GeTe, Br(Te) center (2-fold site) in a sheet, 1 in 16; rev-vdW-DF2 (remark: doubtful); WF 4.37 eV
cubic RuCoGa2 in Fm-3m, #225, (110)-oriented surface, 6.2 Å film; r2SCAN; WF 4.76 eV
tetragonal TiTa in P4/nmm, #129, (100)-oriented surface, 4.9 Å film; PBEsol; WF 3.64 eV
TaNbNi2Al4 in Cm, (010) surface, 3.8 Å film; PBEsol; WF 4.25 eV
hexagonal Ca2YGa6 in P6/mmm, #191, (10-10)-oriented surface, 19.0 Å film; r2SCAN; WF 4.14 eV
monoclinic TaV5C6 in C2/m, #12, (010)-oriented surface, 13.3 Å film; r²SCAN+D3(BJ); WF 4.34 eV
tetragonal LaIr4B4 in P4_2/n, #86, (001)-oriented surface, 7.9 Å film; MS0; WF 4.30 eV
La3InSn3 in C2/m, (100) surface, 11.4 Å film; HSE06; WF 3.13 eV
tetragonal HfCu4Zn4 in I4/mmm, #139, (110)-oriented surface, 11.9 Å film; rev-vdW-DF2; WF 4.71 eV
orthorhombic Ti6WAl5 in Cmmm, #65, (010)-oriented surface, 6.2 Å film; vdW-DF2; WF 4.55 eV
cubic Cs2RuCl6 in Fm-3m, #225, (110)-oriented surface, 14.3 Å film; PBEsol; WF 5.66 eV
cubic V2MoFe in Fm-3m, #225, (110)-oriented surface, 8.3 Å film; r2SCAN; WF 4.75 eV
tetragonal SrAg5In in I-4m2, #119, (100)-oriented surface, 7.2 Å film; HSEsol; WF 3.97 eV
Pd7In in I4/mmm, (100) surface, 9.8 Å film; SG4; WF 4.84 eV
hexagonal Mg3RuPd2Sn3 in P-62m, #189, (10-10)-oriented surface, 6.6 Å film; r²SCAN+SOC; WF 4.28 eV
Ca2HgSn in Fm-3m, (110) surface, 13.3 Å film; r2SCAN; WF 3.33 eV
WPd3Cu2 in P4/mmm, (110) surface, 3.9 Å film; HSE06; WF 4.67 eV
rhombohedral NbMo3 in R-3m, #166, (0001)-oriented surface, 4.6 Å film; PBEsol; WF 3.70 eV
Sr2TcO4, (001) surface slab, about 13 Å thick; PBEsol; WF 2.02 eV
Sc3BiTe2 in I4/mmm, (110) surface, 11.7 Å film; TM; WF 3.57 eV
tetragonal Sc3Ni2Ga in P4/mmm, #123, (110)-oriented surface, 11.2 Å film; r²SCAN+rVV10; WF 3.73 eV
monoclinic BaAg3Sb2 in C2/m, #12, (100)-oriented surface, 7.9 Å film; HISS; WF 3.51 eV
tetragonal UCuAs2 in P4/nmm, #129, (100)-oriented surface, 5.9 Å film; HSE06 (remark: doubtful); WF 3.93 eV
Ca6Pd5Ag, (010) film, about 15 Å thick ({110} on the underlying cubic axes), with Sr for the outermost Ca; r2SCAN; WF 2.31 eV
tetragonal NbGeAs in P4/nmm, #129, (100)-oriented surface, 8.9 Å film; LDA; WF 4.80 eV
tetragonal AgCu in P4/nmm, #129, (100)-oriented surface, 8.5 Å film; r2SCAN; WF 4.26 eV
orthorhombic Fe3Ni2 in Pmna, #53, (001)-oriented surface, 11.3 Å film; HSE06; WF 4.42 eV
rhombohedral VGaO2 in R-3m, #166, (11-20)-oriented surface, 5.5 Å film; r2SCAN; WF 4.21 eV
cubic HfAu2Zn in Fm-3m, #225, (110)-oriented surface, 6.9 Å film; r²SCAN+SOC; WF 4.24 eV
NiAs-type AlP, (10-10)-oriented surface, 15.5 Å film; PBEsol; WF 5.72 eV
Zr3RhCo2Ga3, (10-10) surface slab, about 12 Å thick (on the ordered crystal's own axes), with Mn for the outermost Co; r2SCAN (remark: doubtful: the cells may be in different spin or electronic states, so their differences needn't come from the stated change); WF 3.93 eV
orthorhombic ScNiGa2 in Cmcm, #63, (010)-oriented surface, 14.2 Å film; HSE06; WF 3.43 eV